Calculated properties

compound	space group	method	mixing enthalpy with respect to P4/mmm Ba<sub>2</sub>SrNBi and P4/mmm Ba<sub>2</sub>CaNBi [meV atom⁻¹]
Ba8Sr3CaN4Bi4	I4/mmm	GAM	0.664
Ba8SrCa3N4Bi4	I4/mmm	GAM	0.880